| compound | symmetry | system | functional | result |
|---|---|---|---|---|
| ordered InP₀.₇₅Sb₀.₂₅ | R3m | neutral missing phosphorus atom (site 3 of 3), 32-site supercell | HISS | calculated gap between the highest occupied and lowest unoccupied levels 0.000 eV |
| BeCdSe₂ | Pmn2₁ | (100) slab, 9.7 Å slab | r²SCAN+SOC | VBM depth below vacuum 6.04 eV |
| Sr2Au2Sb | P4/mbm | - | DFT-HSE06 | calculated energy gap 0.00 eV |
| TaNi5 | Cmmm | (100) surface, 9.0 Å film | DFT-r2SCAN | surface energy per unit area 2.71 J m⁻² |